rhombohedral In<sub>2</sub>Al<sub>5</sub>As<sub>6</sub>P [R3m] was studied in r2SCAN meta-GGA, where its m<sub>e</sub>* equals 0.34 m₀.

rhombohedral CdAlSbSe [R3m] was studied in MN15-L, where its m<sub>e</sub>* equals 0.14 m₀.